First-principles data

interstitial H in amorphous In-Zn oxide (In:Zn = 1:5), mean over samples
functional: HSE06 + transition-state theory with r2SCAN prefactors
remark: a learned potential made the glass; the activation energy is too high, to judge by measurements
log10 D_eff [cm²/s] (T = 100 °C, EF = CBM, trapping at q = -1): -16.7
log10 D_eff [cm²/s] (T = 200 °C, EF = CBM, trapping at q = -1): -13.5
log10 D_eff [cm²/s] (T = 300 °C, EF = CBM, trapping at q = -1): -11.4
log10 D_eff [cm²/s] (T = 400 °C, EF = CBM, trapping at q = -1): -10.0

(110) twin boundary in B20 CoSi
functional: RPBE
remark: not checked against measurements; a lower structure may exist
σGB (grain boundary energy): 0.921 J m-2

V_O near the SiO2/GaN interface on the polar faces of GaN, 1.8 Å into the amorphous SiO2 from interface 2, the N face, (000-1), of GaN against SiO2, at a site bonded to 1 Ga + 1 Si
functional: hybrid DFT (HSE06)
remark: one site in one model; the defect moves or rebonds away from this site; not converged with the cell's size; this method missed its lab check
+2/0 trap level above the GaN valence band edge: 2.03 eV
(+2/0) charge transition level below the CBM of GaN: 1.18 eV
+2/0 trap level above the valence band edge of amorphous SiO2: 3.07 eV
thermodynamic transition level (+2/0), energy below the conduction band minimum of amorphous SiO2: 4.40 eV

Me-amd* + BH2* formation from BH2N(C(CH3)(NCH3))(CH3)* on a (0001)-oriented Ru surface, Me-amd: N,N'-dimethylacetamidinate
functional: non-spin-polarized r2SCAN+rVV10//rev-vdW-DF2
remark: the same calculation in rev-vdW-DF2 missed its lab check; these minima needn't be the lowest
Ea (forward, from the last local minimum before the TS): 0.784 eV
reverse activation energy relative to the adjacent product-side local minimum: 0.375 eV

a-SiO2 with a surface OH coverage of 4.1 per nm², bis(tert-butylimido)bis(dimethylamido)molybdenum adsorbed on a full inhibitor layer of trimethoxy(propyl)silane (bound by Si(nPr)(OMe)3 + H* → SiC5H13O2* + CH4O; 2.8 per nm²), at a gas pressure of 10 Pa, in a 1.45 nm² simulation cell
functional: transition-state theory on optB88-vdW//r2SCAN+rVV10
remark: not checked against measurements; one patch of a glass that a learned potential made; the slab has a lower form; with estimated vibrations
log₁₀ of the equilibrium fractional surface coverage of the undissociated molecule at 250 °C, reactions excluded: -5.9

the aqueous conversion of [InF(H2O)5]²⁺ (octahedral, singlet) to [InF(H2O)6]²⁺ (pentagonal bipyramidal, singlet), balanced by liquid water
functional: PBE0-D3(BJ)/SMD//B3LYP-D4 with no outer waters
remark: not checked against measurements
change in standard Gibbs free energy at 25 °C: 25.2 kJ/mol

SiF2 + O⁺ + 2e⁻ channel in the electron ionization of gas-phase SiOF2
functional: ωB97M-V//ωB97X-D3(BJ)
remark: not checked against measurements
0 K thermochemical threshold energy: 18.88 eV

amorphous indium gallium oxide with an atomic In:Ga ratio of 3:1, In atom (bonded to 6 O; to 7 O without the defect; 2.49 Å from the defect) at interstitial H (charge +1; as a hydroxyl; nearest metals Ga at 2.4 Å, In at 2.5 Å, Ga at 2.5 Å, In at 2.5 Å and In at 2.6 Å)
functional: HSE06 on r2SCAN geometries
remark: such values missed their lab check, which had only other elements; a learned potential made the glass; the structure isn't a minimum in HSE06
¹¹⁵In quadrupolar coupling constant C_Q: -249 MHz